Computed values

At the HSE06 level, a defect pair of magnesium on the hafnium site and zirconium on the hafnium site in m-hafnia (remark: the host may rearrange around Mg_Hf–Zr_Hf(+1); a lower state of Mg_Hf–Zr_Hf(+1) may be missing) shows a trap level Et − Ev (+1/0) of 0.79 eV and a trap depth Ec − Et (+1/0) of 4.89 eV.